1. orthorhombic V<sub>12</sub>NiPt<sub>3</sub> in Pmmm: r²SCAN mean net atomic charge of V from Bader analysis 0.70 e, mean net atomic charge of Ni from Bader analysis -1.45 e, mean net atomic charge of Pt from Bader analysis -2.32 e
2. hexagonal ZrPdIn in P-62m: r²SCAN electric field gradient V<sub>zz</sub> at Zr 2.95 ×10²¹ V/m², EFG asymmetry parameter η at the Zr site 0.00, absolute value of eQV_zz/h at the zirconium nucleus 12.5 MHz, highest nuclear quadrupole resonance frequency of zirconium 3.76 MHz, electric field gradient V<sub>zz</sub> at In 5.58 ×10²¹ V/m², EFG asymmetry parameter η at the In site 0.79